{"compound": "monoclinic ZrO2", "space_group": "P21/c", "system": "Ir on Zr's site, charge +2, spin 3/2, about C1 symmetry, nucleus: Zr with 7 O at 2.04 to 2.25 Å, 3.23 Å from the atom with the most spin", "method": "HSE", "remark": "hardly checked against measurements for such a metal; the isotropic part lacks core polarization", "axial ⁹¹Zr hyperfine coupling b (A∥ = a + 2b) [MHz]": -1.03}
{"compound": "Hf1 O4 Zr1", "space_group": "Pc, #7", "system": "v_O-Si_Hf associate, polar orthorhombic phase, Hf and Zr in alternate (001) planes, charge +1, spin 1/2, on the O site with 2 Hf and 2 Zr at a mean 2.19 Å, about C1 symmetry, nucleus: Zr with 6 O at 2.04 to 2.26 Å, 3.49 Å from the atom with the most spin", "method": "DD-PBE0 on HSE06 geometries", "remark": "hardly checked against measurements for such a metal; this charge is never the stable one; the orbital term is left out, and may be large; the isotropic part lacks core polarization", "axial ⁹¹Zr hyperfine coupling b (A∥ = a + 2b) [MHz]": -13.2}